Calculated properties

HSE06 on r²SCAN geometries predicts that an In atom (bonded to 4 O and 1 H; to 4 O without the defect; 2.24 Å from the defect) at interstitial H (charge -1; as H on metal; nearest metals Zn at 1.7 Å, In at 2.1 Å, In at 2.2 Å, In at 3.0 Å and In at 3.0 Å) in a-InZnO (In:Zn = 2:1) (remark: such values missed their lab check, which had only other elements; a learned potential made the glass; usually not the lowest form at this charge) has a ¹¹⁵In NQCC (C_Q) of 170 MHz.

LAK on r²SCAN geometries predicts that an In atom (bonded to 5 O; 2.87 Å from the defect) at interstitial H (charge -1; as a hydroxyl; nearest metals In at 2.4 Å, Zn at 2.5 Å, In at 2.7 Å, In at 2.9 Å and In at 2.9 Å) in a-InZnO (In:Zn = 5:1) (remark: such values missed their lab check, which had only other elements; a learned potential made the glass; it may ionize in a larger cell; metals trap two of the electrons, and in HSE06 such forms are almost never as stable as charge +1) has a ¹¹⁵In NQCC (C_Q) of 122 MHz.

HSE06 on r²SCAN geometries gives an In atom (bonded to 6 O at 2.05 to 2.34 Å) in a-InGaO (In:Ga = 3:1) (defect-free, quenched sample 5) (remark: such values missed their lab check, which had only other elements; a learned potential made the glass) a ¹¹⁵In NQCC (C_Q) of -146 MHz.

r2SCAN gives an In atom (bonded to 4 O; to 5 O without the defect; 1.90 Å from the defect) at an O vacancy (charge 0; the missing O was bonded to 2 In and 1 Zn; nearest metals In at 1.7 Å, In at 1.9 Å, Zn at 2.0 Å, Zn at 2.9 Å and Ga at 3.6 Å) in In-Ga-Zn oxide (amorphous, 2:1:2 metal atomic ratio) (remark: such values missed their lab check, which had only other elements; a learned potential made the glass) a ¹¹⁵In NQCC (C_Q) of -191 MHz and an EFG asymmetry parameter η of 0.88.